Simulation summary

| crystal | space group | theory | result |
|---|---|---|---|
| orthorhombic Fr2PbO3 | No. 63 | r²SCAN with spin–orbit coupling | valence spin splitting 0.00 meV; valence spin splitting coefficient α 0.00 eV Å; conduction spin splitting 0.00 meV; conduction spin splitting coefficient α 0.00 eV Å |
| C10H22PPt | P-1 | r²SCAN with spin–orbit coupling | valence spin splitting 0.00 meV; valence spin splitting coefficient α 0.00 eV Å; conduction spin splitting 0.00 meV; conduction spin splitting coefficient α 0.00 eV Å |
| orthorhombic Pb(HF2)2 | No. 70 | r²SCAN with spin–orbit coupling | valence spin splitting 0.00 meV; valence spin splitting coefficient α 0.00 eV Å; conduction spin splitting 0.00 meV; conduction spin splitting coefficient α 0.00 eV Å |
| tetragonal Sr5Bi2OS | No. 123 | r²SCAN with spin–orbit coupling | valence spin splitting 0.00 meV; valence spin splitting coefficient α 0.00 eV Å; conduction spin splitting 0.00 meV; conduction spin splitting coefficient α 0.00 eV Å |
| orthorhombic CsPaMoO6 | No. 74 | r²SCAN with spin–orbit coupling | valence spin splitting 0.00 meV; valence spin splitting coefficient α 0.00 eV Å; conduction spin splitting 0.00 meV; conduction spin splitting coefficient α 0.00 eV Å |
| triclinic C31H32BrN3O3 | No. 1 | r²SCAN with spin–orbit coupling | valence spin splitting 1 meV; conduction spin splitting 0.00 meV |
| orthorhombic La2MgZnSe5 | No. 36 | r²SCAN with spin–orbit coupling | valence spin splitting 0.00 meV; conduction spin splitting 0.00 meV |
| rhombohedral AuOCl | No. 148 | r²SCAN with spin–orbit coupling | valence spin splitting 0.00 meV; valence spin splitting coefficient α 0.00 eV Å; conduction spin splitting 0.00 meV; conduction spin splitting coefficient α 0.00 eV Å |
| monoclinic RbBa(NH2)3 | No. 15 | r²SCAN with spin–orbit coupling | valence spin splitting 0.00 meV; valence spin splitting coefficient α 0.00 eV Å; conduction spin splitting 0.00 meV; conduction spin splitting coefficient α 0.00 eV Å |
| 51R-SiC | - | r²SCAN with spin–orbit coupling | valence spin splitting 0.00 meV; conduction spin splitting 0.00 meV |
| monoclinic Na2ScSbSe4 | No. 10 | r²SCAN with spin–orbit coupling | valence spin splitting 0.00 meV; valence spin splitting coefficient α 0.00 eV Å; conduction spin splitting 0.00 meV; conduction spin splitting coefficient α 0.00 eV Å |
| Rb2BaZn2S4 | C2/m | r²SCAN with spin–orbit coupling | valence spin splitting 0.00 meV; valence spin splitting coefficient α 0.00 eV Å; conduction spin splitting 0.00 meV; conduction spin splitting coefficient α 0.00 eV Å |